Within ωB97M-V//ωB97X-D3(BJ), the gas-phase dissociation Mo(NtBu) → Mo + NtBu (remark: not checked against measurements; unsure, as CCSD(T) disagrees; a ground state's spin is unsure) is found to have a BDE(0 K) of 3.33 eV.
the gas-phase dissociation C5Me5 → C10H14 (SMILES C=C1C(C)=C(C)C(C)=C1C) + H (parent molecule: pentamethylcyclopentadienyl radical) was studied in B2GP-PLYP-D3(BJ)//ωB97X-D3(BJ) (remark: not checked against measurements), where its BDE(0 K) equals 2.06 eV.
the gas-phase dissociation Ir(OH) → Ir + OH was studied in B2GP-PLYP-D3(BJ)//ωB97X-D3(BJ) (remark: not checked against measurements), where its BDE(0 K) equals 3.31 eV.
gas-phase BaO homolysis to Ba and O was studied in ωB97M-V//ωB97X-D3(BJ) (remark: not checked against measurements), where its BDE(0 K) equals 5.54 eV.
Within B2GP-PLYP-D3(BJ)//ωB97X-D3(BJ), the gas-phase dissociation GeMe3(vinyl) → GeMe3 + C2H3 (remark: not checked against measurements) is found to have a BDE(0 K) of 3.80 eV.
Within PBE0-D3(BJ)//ωB97X-D3(BJ), the RuBr₃ + Cl channel of gas-phase RuClBr₃ dissociation (remark: not checked against measurements) is found to have a BDE(0 K) of 2.52 eV.
Within B2GP-PLYP-D3(BJ)//ωB97X-D3(BJ), the gas-phase dissociation CuF(vtms) → CuF + SiMe3(vinyl) (vtms: vinyltrimethylsilane) (remark: not checked against measurements) is found to have a BDE(0 K) of 2.14 eV.
Within B2GP-PLYP-D3(BJ)//ωB97X-D3(BJ), the gas-phase dissociation SbH2(tBu) → SbH2 + tBu (remark: not checked against measurements) is found to have a BDE(0 K) of 2.05 eV.
the gas-phase dissociation Zr(OMe)4(OH2) → Zr(OMe)4 + H2O was studied in r²SCAN-D4//ωB97X-D3(BJ) (remark: not checked against measurements), where its BDE(0 K) equals 0.42 eV.
Within ωB97M-V//ωB97X-D3(BJ), the gas-phase dissociation Si(vinyl)Cl3 → Si(vinyl)Cl2 + Cl (remark: not checked against measurements) is found to have a BDE(0 K) of 4.82 eV.
the CoCl(PH₃) + Cl channel of gas-phase CoCl₂(PH₃) dissociation was studied in r²SCAN-D4//ωB97X-D3(BJ) (remark: not checked against measurements), where its BDE(0 K) equals 3.39 eV.
Within ωB97M-V//ωB97X-D3(BJ), the CClBr + H channel of gas-phase CHClBr dissociation (remark: not checked against measurements) is found to have a BDE(0 K) of 3.67 eV.